Calculated properties

An O atom (neighbours In at 2.12 Å (which has 5 O), In at 2.13 Å (5 O), In at 2.16 Å (4 O); 2.64 Å from the defect) at interstitial H (charge -1; as H on metal; nearest metals In at 1.9 Å, In at 2.0 Å, In at 2.8 Å, In at 3.0 Å and In at 3.3 Å) in In₂O₃ in the amorphous state was studied in r2SCAN (remark: such values missed their lab check; a learned potential made the glass; usually not the lowest form at this charge), where its electric quadrupole coupling constant C_Q of the O-17 nucleus equals 4.39 MHz and its quadrupolar asymmetry parameter η_Q equals 0.79. Within r2SCAN, an O atom (bonded to 1 In and 2 Ga at 1.80 to 2.18 Å) (the 3rd highest in coupling of 3 such) in amorphous indium-gallium oxide (1:5 In:Ga) (defect-free, quenched sample 4) (remark: such values missed their lab check; a learned potential made the glass) is found to have an electric quadrupole coupling constant C_Q of the O-17 nucleus of 4.81 MHz and a quadrupolar asymmetry parameter η_Q of 0.47. Within r2SCAN, an O atom (bonded to 4 In; 3.37 Å from the defect) at an O vacancy holding one H (charge -1; as H on metal; the missing O was bonded to 2 Ga; nearest metals Ga at 1.4 Å, Ga at 1.7 Å, Ga at 2.6 Å, In at 2.9 Å and In at 3.5 Å) in amorphous indium-gallium oxide (1:2 In:Ga) (remark: such values missed their lab check; a learned potential made the glass; metals trap two of the electrons, and in HSE06 such forms are almost never as stable as charge +1) is found to have an electric quadrupole coupling constant C_Q of the O-17 nucleus of -3.01 MHz and a quadrupolar asymmetry parameter η_Q of 0.89. Within LAK on r2SCAN geometries, an O atom (bonded to 3 Ga; 2.77 Å from the defect) at interstitial H (charge -1; as a hydroxyl; nearest metals Ga at 2.5 Å, Ga at 2.5 Å, Ga at 2.5 Å, Zn at 2.6 Å and Ga at 3.2 Å) in amorphous gallium-zinc oxide (5:1 Ga:Zn) (remark: such values missed their lab check; a learned potential made the glass; metals trap two of the electrons) is found to have an electric quadrupole coupling constant C_Q of the O-17 nucleus of 2.59 MHz. An O atom (bonded to 3 In and 1 Zn; 3.06 Å from the defect) at an O vacancy holding one H (charge +1; as H on metal; the missing O was bonded to 2 In and 2 Zn; nearest metals Zn at 1.9 Å, In at 2.1 Å, Zn at 2.6 Å, In at 3.0 Å and In at 3.6 Å) in amorphous indium-zinc oxide (1:1 In:Zn) was studied in LAK on r2SCAN geometries (remark: such values missed their lab check; a learned potential made the glass), where its electric quadrupole coupling constant C_Q of the O-17 nucleus equals -1.67 MHz. Within r2SCAN, an O atom (bonded to 1 Ga and 3 Zn at 1.88 to 2.07 Å) in amorphous gallium-zinc oxide (1:2 Ga:Zn) (defect-free, quenched sample 7) (remark: such values missed their lab check; a learned potential made the glass) is found to have an electric quadrupole coupling constant C_Q of the O-17 nucleus of -2.45 MHz and a quadrupolar asymmetry parameter η_Q of 0.74. An O atom (bonded to 2 Ga and 2 Zn at 1.88 to 2.37 Å) in amorphous gallium-zinc oxide (2:1 Ga:Zn) (defect-free, quenched sample 5) was studied in HSE06 on r2SCAN geometries (remark: such values missed their lab check; a learned potential made the glass), where its electric quadrupole coupling constant C_Q of the O-17 nucleus equals 6.10 MHz. Within LAK on r2SCAN geometries, an O atom (bonded to 1 In and 2 Ga; 3.48 Å from the defect) at an O vacancy (charge 0; the missing O was bonded to 1 In, 1 Ga and 2 Zn; nearest metals Zn at 1.7 Å, In at 1.7 Å, Zn at 1.8 Å, Ga at 2.4 Å and Ga at 3.6 Å) in amorphous In-Ga-Zn-O (In:Ga:Zn = 1:4:1) (remark: such values missed their lab check; a learned potential made the glass) is found to have an electric quadrupole coupling constant C_Q of the O-17 nucleus of 5.01 MHz. Within HSE06 on r2SCAN geometries, an O atom (bonded to 1 In and 2 Ga; 3.84 Å from the defect) at interstitial H (charge +1; as a hydroxyl; nearest metals In at 2.5 Å, In at 2.6 Å, In at 2.8 Å, Ga at 2.9 Å and In at 3.0 Å) in amorphous indium-gallium oxide (2:1 In:Ga) (remark: such values missed their lab check; a learned potential made the glass; includes a lasting rearrangement of the glass) is found to have an electric quadrupole coupling constant C_Q of the O-17 nucleus of 5.17 MHz. Within HSE06 on r2SCAN geometries, an O atom (bonded to 3 In and 1 Zn at 2.14 to 2.30 Å) in amorphous indium-zinc oxide (2:1 In:Zn) (defect-free, quenched sample 3) (remark: such values missed their lab check; a learned potential made the glass) is found to have an electric quadrupole coupling constant C_Q of the O-17 nucleus of 4.17 MHz. Within r2SCAN, an O atom (bonded to 1 In and 3 Zn; 3.17 Å from the defect) at interstitial H (charge -1; as a hydroxyl; nearest metals Zn at 2.3 Å, Zn at 2.4 Å, Zn at 2.5 Å, Zn at 2.5 Å and Zn at 2.5 Å) in amorphous indium-zinc oxide (1:3 In:Zn) (remark: such values missed their lab check; a learned potential made the glass; it may ionize in a larger cell; metals trap two of the electrons, and in HSE06 such forms are almost never as stable as charge +1) is found to have an electric quadrupole coupling constant C_Q of the O-17 nucleus of 3.30 MHz and a quadrupolar asymmetry parameter η_Q of 0.49. Within HSE06 on r2SCAN geometries, an O atom (bonded to 4 In; to 3 In without the defect; 2.77 Å from the defect) at an O vacancy with one H 2.3 Å away (charge -1; as H on metal; the missing O was bonded to 3 In; the metals nearest to the vacant site are In at 1.3 Å, In at 2.0 Å, In at 2.5 Å, In at 3.7 Å and In at 3.8 Å) in amorphous In-Ga oxide (In:Ga = 3:1) (remark: such values missed their lab check; a learned potential made the glass; the structure isn't a minimum in HSE06; it may ionize in a larger cell; metals trap two of the electrons, and in HSE06 such forms are almost never as stable as charge +1) is found to have an electric quadrupole coupling constant C_Q of the O-17 nucleus of 1.74 MHz. An O atom (bonded to 1 In and 2 Ga; 3.46 Å from the defect) at interstitial H (charge -1; as a hydroxyl; nearest metals Ga at 2.5 Å, In at 2.6 Å, In at 2.7 Å, In at 3.0 Å and In at 3.2 Å) in amorphous In-Ga-Zn-O (In:Ga:Zn = 2:3:1) was studied in HSE06 on r2SCAN geometries (remark: such values missed their lab check; a learned potential made the glass; it may ionize in a larger cell; metals trap two of the electrons, and in HSE06 such forms are almost never as stable as charge +1), where its electric quadrupole coupling constant C_Q of the O-17 nucleus equals 4.56 MHz. An O atom (bonded to 4 Zn; 3.96 Å from the defect) at interstitial H (charge -1; as a hydroxyl; nearest metals Zn at 2.4 Å, Zn at 2.5 Å, Zn at 2.5 Å, Ga at 2.5 Å and Zn at 2.9 Å) in amorphous In-Ga-Zn-O (In:Ga:Zn = 1:1:2) was studied in LAK on r2SCAN geometries (remark: such values missed their lab check; a learned potential made the glass; it may ionize in a larger cell; metals trap two of the electrons, and in HSE06 such forms are almost never as stable as charge +1), where its electric quadrupole coupling constant C_Q of the O-17 nucleus equals -1.93 MHz. Within r2SCAN, an O atom (bonded to 1 In, 1 Ga and 1 Zn; 3.22 Å from the defect) at an O vacancy (charge +2; the missing O was bonded to 2 In and 2 Ga; nearest metals In at 2.2 Å, Ga at 2.3 Å, Ga at 2.4 Å, In at 2.7 Å and Ga at 3.3 Å) in InGaZnO₄ in the amorphous state (remark: such values missed their lab check; a learned potential made the glass; the sign means little, as η is near 1) is found to have an electric quadrupole coupling constant C_Q of the O-17 nucleus of 4.06 MHz and a quadrupolar asymmetry parameter η_Q of 0.94. Within LAK on r2SCAN geometries, an O atom (bonded to 1 In and 3 Zn; 2.74 Å from the defect) at an O vacancy with one H 4.2 Å away (charge -1; as H on metal; the missing O was bonded to 2 In and 2 Zn; the metals nearest to the vacant site are In at 1.6 Å, Zn at 2.0 Å, Zn at 2.5 Å, In at 3.1 Å and Zn at 3.3 Å) in amorphous indium-zinc oxide (1:2 In:Zn) (remark: such values missed their lab check; a learned potential made the glass; it may ionize in a larger cell; metals trap two of the electrons, and in HSE06 such forms are almost never as stable as charge +1) is found to have an electric quadrupole coupling constant C_Q of the O-17 nucleus of -1.56 MHz. Within r2SCAN, an O atom (bonded to 3 Ga; 2.45 Å from the defect) at an O vacancy holding one H (charge +1; as H on metal; the missing O was bonded to 3 Ga; nearest metals Ga at 2.0 Å, Ga at 2.0 Å, Ga at 2.2 Å, Ga at 3.1 Å and Ga at 3.3 Å) in amorphous Ga2O3 (remark: such values missed their lab check; a learned potential made the glass) is found to have an electric quadrupole coupling constant C_Q of the O-17 nucleus of 6.04 MHz and a quadrupolar asymmetry parameter η_Q of 0.20. Within LAK on r2SCAN geometries, an O atom (bonded to 3 In and 1 Zn; 3.33 Å from the defect) at an O vacancy holding two H (charge +2; as one H on metal and a hydroxyl; the missing O was bonded to 3 In; nearest metals In at 2.1 Å, In at 2.1 Å, In at 2.2 Å, In at 3.0 Å and In at 3.5 Å) in amorphous In-Ga-Zn oxide (In:Ga:Zn = 4:1:1) (remark: such values missed their lab check; a learned potential made the glass; the structure isn't a minimum in HSE06) is found to have an electric quadrupole coupling constant C_Q of the O-17 nucleus of -2.84 MHz. An O atom (bonded to 1 Ga and 2 Zn; 3.36 Å from the defect) at an O vacancy (charge 0; the missing O was bonded to 2 Ga and 1 Zn; nearest metals Zn at 1.5 Å, Ga at 1.6 Å, Ga at 2.5 Å, Zn at 3.0 Å and Ga at 3.3 Å) in amorphous gallium-zinc oxide (1:1 Ga:Zn) was studied in r2SCAN (remark: such values missed their lab check; a learned potential made the glass), where its electric quadrupole coupling constant C_Q of the O-17 nucleus equals 5.60 MHz and its quadrupolar asymmetry parameter η_Q equals 0.33. Within HSE06 on r2SCAN geometries, an O atom (bonded to 3 In and 1 Zn at 2.13 to 2.17 Å) in amorphous In-Ga-Zn-O (In:Ga:Zn = 3:2:1) (defect-free, quenched sample 3) (remark: such values missed their lab check; a learned potential made the glass) is found to have an electric quadrupole coupling constant C_Q of the O-17 nucleus of -2.60 MHz. An O atom (bonded to 4 In at 2.15 to 2.48 Å) in amorphous indium-zinc oxide (5:1 In:Zn) (defect-free, quenched sample 5) was studied in HSE06 on r2SCAN geometries (remark: such values missed their lab check; a learned potential made the glass; the sign means little, as η is near 1), where its electric quadrupole coupling constant C_Q of the O-17 nucleus equals 1.83 MHz. Within r2SCAN, an O atom (bonded to 2 In and 2 Ga at 1.92 to 2.39 Å) in amorphous indium-gallium oxide (1:1 In:Ga) (defect-free, quenched sample 8) (remark: such values missed their lab check; a learned potential made the glass) is found to have an electric quadrupole coupling constant C_Q of the O-17 nucleus of 2.82 MHz and a quadrupolar asymmetry parameter η_Q of 0.69. An O atom (bonded to 3 In and 1 Ga; 3.81 Å from the defect) at interstitial H (charge -1; as H on metal; nearest metals In at 1.9 Å, In at 2.1 Å, Ga at 2.3 Å, Ga at 2.6 Å and In at 2.8 Å) in amorphous In-Ga-Zn oxide (In:Ga:Zn = 10:1:1) was studied in r2SCAN (remark: such values missed their lab check; a learned potential made the glass; usually not the lowest form at this charge), where its electric quadrupole coupling constant C_Q of the O-17 nucleus equals -2.26 MHz and its quadrupolar asymmetry parameter η_Q equals 0.44. An O atom (of a hydroxyl; neighbours In at 2.14 Å (which has 5 O), In at 2.18 Å (6 O), In at 2.59 Å (6 O); H at 1.003 Å; 1.0 Å from the defect) at interstitial H (charge -1; as a hydroxyl; nearest metals In at 2.6 Å, In at 2.6 Å, In at 2.6 Å, Ga at 2.7 Å and Zn at 2.9 Å) in amorphous In-Ga-Zn-O (In:Ga:Zn = 5:1:6) was studied in r2SCAN (remark: such values missed their lab check; a learned potential made the glass; it may ionize in a larger cell; metals trap two of the electrons, and in HSE06 such forms are almost never as stable as charge +1; includes a lasting rearrangement of the glass; the sign means little, as η is near 1), where its electric quadrupole coupling constant C_Q of the O-17 nucleus equals -3.75 MHz and its quadrupolar asymmetry parameter η_Q equals 0.91. Within r2SCAN, an O atom (bonded to 3 In; 3.67 Å from the defect) at two interstitial H from a split H2 (charge 0; as one H on metal and a hydroxyl; the metals nearest to either H are In at 1.7 Å, Zn at 2.5 Å, Ga at 2.6 Å, In at 2.6 Å and Ga at 3.0 Å) in amorphous In-Ga-Zn oxide (In:Ga:Zn = 2:1:1) (remark: such values missed their lab check; a learned potential made the glass; the structure isn't a minimum in HSE06) is found to have an electric quadrupole coupling constant C_Q of the O-17 nucleus of 5.70 MHz and a quadrupolar asymmetry parameter η_Q of 0.42. An O atom (bonded to 2 In, 1 Ga and 1 Zn; 3.61 Å from the defect) at interstitial H (charge +1; as a hydroxyl; nearest metals In at 2.6 Å, Zn at 2.7 Å, In at 2.7 Å, Ga at 2.7 Å and In at 3.0 Å) in amorphous In-Ga-Zn-O (In:Ga:Zn = 2:1:2) was studied in r2SCAN (remark: such values missed their lab check; a learned potential made the glass), where its electric quadrupole coupling constant C_Q of the O-17 nucleus equals -3.29 MHz and its quadrupolar asymmetry parameter η_Q equals 0.59. An O atom (bonded to 3 In and 1 Zn; 2.94 Å from the defect) at interstitial H (charge -1; as H on metal; nearest metals In at 1.8 Å, Zn at 2.4 Å, Zn at 2.5 Å, In at 2.8 Å and Zn at 3.0 Å) in amorphous In-Ga-Zn-O (In:Ga:Zn = 2:1:3) was studied in HSE06 on r2SCAN geometries (remark: such values missed their lab check; a learned potential made the glass; usually not the lowest form at this charge), where its electric quadrupole coupling constant C_Q of the O-17 nucleus equals 3.44 MHz. An O atom (bonded to 4 Zn; 3.91 Å from the defect) at interstitial H (charge +1; as a hydroxyl; nearest metals Zn at 2.5 Å, Zn at 2.5 Å, Ga at 2.7 Å, Zn at 2.9 Å and Zn at 3.3 Å) in amorphous gallium-zinc oxide (1:5 Ga:Zn) was studied in HSE06 on r2SCAN geometries (remark: such values missed their lab check; a learned potential made the glass), where its electric quadrupole coupling constant C_Q of the O-17 nucleus equals 2.43 MHz.